Calculated properties

Task: estimate the a photodiode's simulation (drift-diffusion, with HSE06's gap and AMSET on r2SCAN's bands) result for orthorhombic calcium stannate.
Answer: photodetector bandwidth 8.88 GHz, η × f_3dB 8.88 GHz, saturation current density J_sat 1722.6 A/cm² and quantum efficiency η at λ = 266 nm 100 %

Q: What does r2SCAN+U give for Fe2Li6O7 in P-1?
A: The highest magnetic moment on any atom is 3.17 Bohr magnetons, the magnetisation μ_0M is 0.00 T and the energetic preference for ferromagnetism over the lowest-lying alternative ordering is -139 meV per magnetic atom.